crystal	symmetry	functional	mean linear thermal expansion at 300 K in the full quasi-harmonic approximation by r2SCAN [10⁻⁶/K]	share of the positive part of the expansion at 300 K that modes with a negative Grüneisen parameter cancel, by r2SCAN [%]	measured
Mg2ZnTe3	Cc	r²SCAN	7.0	31	-
NiSi2	Fm-3m	r²SCAN	10.3	0.00	linear thermal expansion coefficient = 12.06 10⁻⁶/K
geikielite (MgTiO3)	-	r²SCAN	8.4	0.00	linear thermal expansion coefficient = 9.2 10⁻⁶/K (313 to 673 K, commercial dielectric ceramic grade)
fluorite CaF2	-	r²SCAN	20.3	0.00	linear thermal expansion coefficient = 18.9 10⁻⁶/K (Kodak Irtran 3)